Calculated properties

1. hcp Re [P63/mmc]: optB88-vdW DOS within ~0.2 eV of E_F 0.883 states/eV per atom, ⟨v_F⟩ 5.504 10⁵ m/s
2. β-BaCu2S2, +2% uniaxial strain along [100], other dimensions held: GGA-PBEsol strain energy 3.074 meV/atom, applied uniaxial stress (σ > 0 for tension) 2.809 GPa